Simulation summary

Formula	Case	Functional	Remark	Result
In vacancy with 3 added H atoms near the amorphous HfO₂/amorphous In₂O₃ interface	3.0 angstroms inside the In₂O₃ (amorphous) from interface 1	HSE06 hybrid DFT	one site in one model; includes a wider rearrangement of the stack; a broken-symmetry spin state; not checked against measurements	binding energy (positive if bound) relative to 3 free H atoms (charge +2 before and after) 13.42 eV
gaseous ZnH(SMe)	name: hydrido(methanethiolato)zinc	binary-encounter-Bethe (BEB) theory on G0W0 levels//ωB97X-D3(BJ)	this method missed its lab check	peak total electron-impact ionization cross section 10.8 Å²